Simulation summary

We ran HSE06 on a complex of a Sc-on-Si substitution and a vanadium-on-Si substitution in 4H-SiC (4H polytype, charge -1, spin 1/2, on the quasi-cubic site of Si and the quasi-cubic site of Si, about C1 symmetry, nucleus: Sc with 4 C at 2.10 to 2.14 Å, part of the defect, 3.09 Å from the atom with the most spin) (remark: transition-metal guests' couplings missed their lab check) and found that its principal ⁴⁵Sc hyperfine value (smallest in size) is -11.0 MHz, its principal ⁴⁵Sc hyperfine value (middle in size) is -12.5 MHz, its principal ⁴⁵Sc hyperfine value (largest in size) is -17.3 MHz and its core-polarization part of the isotropic ⁴⁵Sc hyperfine coupling is 1.00 MHz.
We ran HSE06 on Sc on Sn's site in rutile SnO2 (P42/mnm) (charge +1, spin 1, about C2v symmetry, nucleus: Sc with 6 O at 2.01 to 2.27 Å, part of the defect, 2.27 Å from the atom with the most spin) (remark: transition-metal guests' couplings missed their lab check) and found that its principal ⁴⁵Sc hyperfine value (smallest in size) is -10.3 MHz, its principal ⁴⁵Sc hyperfine value (middle in size) is -10.7 MHz, its principal ⁴⁵Sc hyperfine value (largest in size) is -11.2 MHz and its core-polarization part of the isotropic ⁴⁵Sc hyperfine coupling is 1.20 MHz.
We ran HSE06 on a complex of a Sc-on-Hf substitution and a Si-on-Hf substitution in HfO2 (#29) (charge -2, spin 1/2, about C1 symmetry, nucleus: Sc with 7 O at 2.13 to 2.35 Å, part of the defect, 3.25 Å from the atom with the most spin) (remark: transition-metal guests' couplings missed their lab check; the electron may be partly the host's own) and found that its principal ⁴⁵Sc hyperfine value (smallest in size) is 4.73 MHz, its principal ⁴⁵Sc hyperfine value (middle in size) is 5.36 MHz, its principal ⁴⁵Sc hyperfine value (largest in size) is 8.75 MHz and its core-polarization part of the isotropic ⁴⁵Sc hyperfine coupling is -1.27 MHz.